Task: estimate the GGA-PBEsol result for the (100) facet of Hf<sub>4</sub>CN [No. 109] (7.5 Å film).
Answer: DOS within ~0.2 eV of E<sub>F</sub> 0.782 states/eV per atom

Task: estimate the r2SCAN+SOC result for the (100) facet of Sr<sub>2</sub>Pd<sub>2</sub>Bi<sub>3</sub> [No. 12] (5.3 Å film).
Answer: DOS within ~0.2 eV of E<sub>F</sub> 0.285 states/eV per atom

Task: estimate the GGA-PBEsol result for the (010) facet of MgLa<sub>3</sub>Pt<sub>2</sub>AuIn<sub>2</sub> [No. 38] (13.2 Å film).
Answer: DOS within ~0.2 eV of E<sub>F</sub> 0.740 states/eV per atom

Q: What does r²SCAN give for the (10-10) facet of ScCo<sub>2</sub> [No. 194] (12.4 Å film)?
A: The DOS within ~0.2 eV of E<sub>F</sub> is 0.750 states/eV per atom, the near-E<sub>F</sub> spin polarization is -33.95 % and the largest atomic spin magnetic moment is 1.951 Bohr magnetons.

Q: What does r²SCAN give for the (001) facet of NaReF<sub>6</sub> [No. 225] (4.2 Å film) (remark: doubtful: the run may have ended in a false, metastable or unconverged electronic or spin state)?
A: The DOS within ~0.2 eV of E<sub>F</sub> is 0.705 states/eV per atom.

Task: estimate the HSE result for the (10-10) facet of In<sub>2</sub>Sn<sub>7</sub> [No. 162] (19.7 Å film) (remark: doubtful).
Answer: DOS within ~0.2 eV of E<sub>F</sub> 0.471 states/eV per atom

Task: estimate the GGA-PBEsol result for the (100) facet of La<sub>2</sub>Ni<sub>2</sub>Ga [No. 65] (5.9 Å film).
Answer: DOS within ~0.2 eV of E<sub>F</sub> 0.961 states/eV per atom

Q: What does HSE give for the (11-20) facet of Sc<sub>5</sub>C [No. 166] (6.5 Å film)?
A: The DOS within ~0.2 eV of E<sub>F</sub> is 0.716 states/eV per atom.